crystal, space group, theory, bulk modulus B0 [GPa], expt.
La3Ni3Ga, Cmcm, DFT-r2SCAN, 71, -
dysprosium dialuminide, Fd-3m, DFT-r2SCAN, 87, -
Ni2Pd, I4/mmm, DFT-r2SCAN, 201, -
Y4ZrRh5, P4/mmm, DFT-r2SCAN, 126, -
Pb2Pa2O7, Cmmm, DFT-r2SCAN, 127, -
La3Al4, Immm, DFT-r2SCAN, 49, -
Ca2CoTaO6, P2_1/m, r2SCAN+U, 172, -
Ag8RhV7F48, R-3, DFT-r2SCAN, 18, -
Ca3Al2P4, C2/c, r2SCAN+rVV10, 64, -
Ti6IrZn, Pm-3, DFT-r2SCAN, 144, -
Ba2YInTe5, Cmc2_1, DFT-r2SCAN, 30, -
LiPdSn2, R3m, DFT-r2SCAN, 59, -
RaMn2P2, I4/mmm, DFT-r2SCAN, 53, -
Ni3IrSi4, Pm, DFT-r2SCAN, 192, -
HfNbB4, Immm, r2SCAN+rVV10, 279, -
trinickel phosphide, I-4, DFT-r2SCAN, 221, "bulk modulus 195 GPa (schreibersite, 298 K, isothermal, third-order Birch-Murnaghan fit, powder and single-crystal data, synchrotron XRD compression)"
Al5C3N, P63mc, DFT-r2SCAN, 176, -
Ba2CdCl6, P2_1/c, r2SCAN+rVV10, 28, -
Zn5SeS4, I-4m2, DFT-r2SCAN, 76, -
HfPtAl, Pnma, DFT-r2SCAN, 171, -
Ag2WSe4, I-42m, r2SCAN+rVV10, 24, -
CaNi4Sb2, I4/mcm, DFT-r2SCAN, 125, -
VNi6Ge, P4/mmm, DFT-r2SCAN, 221, -
ZrTi2N4, Cmcm, DFT-r2SCAN, 260, -